- 4H-SiC (P63mc), Mg on Si's site next to vanadium (V, which isn't a vacancy) on Si's site, 4H polytype, charge +1, spin 1, on the hexagonal site of Si and the quasi-cubic site of Si, about Cs symmetry, nucleus: C with 3 Si at 1.84 to 1.86 Å and 1 Mg at 2.13 Å, with the most spin, mean of 2 alike: PBEsol on HSE06 geometries isotropic ¹³C hyperfine coupling a 10.7 MHz, axial ¹³C hyperfine coupling b (A∥ = a + 2b) 15.0 MHz, net spin on the atom (in its Voronoi cell) 0.328 electrons
- cubic C (#227), Li_C, charge 0, spin 3/2, about C3v symmetry, nucleus: C with 3 C at 1.48 Å and 1 Li at 1.74 Å, with the most spin: HSE06 hybrid DFT isotropic ¹³C hyperfine coupling a 30.0 MHz, axial ¹³C hyperfine coupling b (A∥ = a + 2b) 22.2 MHz, net spin on the atom (in its Voronoi cell) 0.528 electrons, net s spin on the atom (in its PAW sphere) 0.025 electrons, net p spin on the atom (in its PAW sphere) 0.357 electrons